{"compound": "alpha-quartz silica", "space_group": "P3221", "system": "Y dopant on a Si site, charge +1, spin 1, about C1 symmetry, nucleus: O with 1 Si at 1.67 Å and 1 Y at 2.38 Å, 2.84 Å from the atom with the most spin", "method": "DFT-HSE06", "remark": "a lower, rearranged state exists", "isotropic ¹⁷O hyperfine coupling a [MHz]": -24.5, "axial ¹⁷O hyperfine coupling b (A∥ = a + 2b) [MHz]": -65.0, "quadrupole coupling eQVzz/h of ¹⁷O [MHz]": -14.4, "field-gradient asymmetry η": 0.55, "net spin on the atom (in its Voronoi cell) [electrons]": 0.865, "net s spin on the atom (in its PAW sphere) [electrons]": 0.013}
{"compound": "monoclinic hafnia", "space_group": "P21/c", "system": "In dopant on a Hf site next to a vacancy on the O sublattice, charge 0, spin 1/2, on the O site with 3 Hf at a mean 2.08 Å, about C1 symmetry, nucleus: O with 2 Hf at 2.01 to 2.09 Å and 1 In at 2.12 Å, 2.12 Å from the atom with the most spin", "method": "DD-PBE0 on HSE06 geometries", "remark": "this charge is never the stable one", "isotropic ¹⁷O hyperfine coupling a [MHz]": -41.6, "axial ¹⁷O hyperfine coupling b (A∥ = a + 2b) [MHz]": -6.83, "quadrupole coupling eQVzz/h of ¹⁷O [MHz]": -2.64, "net spin on the atom (in its Voronoi cell) [electrons]": 0.052}